DFT results

Formula	Symmetry	Case	Method	Remark	Result
HfZrO4	Pc	C on O's site next to F on O's site, polar orthorhombic phase, Hf and Zr in alternate (001) planes, charge -1, on the O site with 2 Hf at 2.12 to 2.24 Å and 2 Zr at 2.15 to 2.26 Å and the O site with 2 Zr at 2.03 to 2.16 Å and 1 Hf at 2.13 Å, atom: Hf with 5 O at 2.08 to 2.20 Å, 1 C at 2.15 Å and 1 F at 2.27 Å, 2.1 Å from the defect	HSE06 ΔSCF on r2SCAN geometries	such values missed their lab check, which had only other elements; the frozen core may make Hf's shifts 10 to 20% too large	ΔE_B(Hf 4f) relative to the perfect crystal -0.85 eV
amorphous HfO₂ sandwiched between TiN(001) electrodes with 5.2 additional O atoms/nm²	-	Hf atom (bonded to 7 O at 2.04 to 2.25 Å; 3.4 Å into the amorphous HfO2 from the electrode's outer plane) in a stack	LAK ΔSCF on r2SCAN geometries	atoms' shifts narrowly missed their lab check; one small model of the interface; the stack has a lower, rebuilt form; the shift's zero is unsure by a few tenths of an eV; the frozen core made Hf's shifts 21% too large in test molecules	Hf 4f BE shift (reference: mean peak position in amorphous HfO₂, 3–5.5 Å from the metal) -0.06 eV
baddeleyite-type hafnia	-	defect pair of a F-for-O substitution and a F-for-O substitution (F_O–F_O), charge -2, on the O site with 3 Hf at 2.04 to 2.14 Å, atom: Hf with 5 O at 2.06 to 2.66 Å and 1 F at 2.25 Å, 1.8 Å from the defect	r2SCAN ΔSCF	such values missed their lab check, which had only other elements; the frozen core may make Hf's shifts 10 to 20% too large	ΔE_B(Hf 4f) relative to the perfect crystal -2.20 eV; initial-state Hf 4f binding-energy shift with respect to the pristine crystal -1.15 eV; core-hole screening component of the hafnium 4f XPS chemical shift vs. the defect-free crystal -1.05 eV
monoclinic HfO₂(001)/amorphous SiO₂ stack	-	added Hf atom (bonded to 6 O at 1.96 to 2.55 Å; 1.0 Å into the amorphous SiO2 from the interface) at interstitial Hf (charge +2; 1.0 Å into the amorphous SiO2 from the interface) in a stack	HSE06 ΔSCF	atoms' shifts narrowly missed their lab check; one small model of the interface; includes a wider rearrangement of the stack; atoms move off their sites; the frozen core made Hf's shifts 21% too large in test molecules; includes this model's interface dipole	ΔE_B(Hf 4f) relative to the average inside defect-free monoclinic HfO₂ 1.26 eV